Calculated properties

crystal & case & method & remark & C 1s binding energy (referenced to the vacuum level of the adsorbate-free surface, calibrated to one measured line) [eV] \\
\hline
low-cristobalite SiO$_2$ (101) facet terminated by single silanols at 4.9/nm² & C atom (in C16H36MgN4; bonded to H, N and 2 C; one of 4 alike) of reacted bis(N,N'-diisopropylacetamidinato)magnesium (turned into C16H36MgN4 (with H2 from the slab, on O)), 0.61 nm⁻² coverage & r2SCAN ΔSCF on r2SCAN+rVV10 geometries & its lab check passed, but had no case like this; other products may be lower & 291.90 \\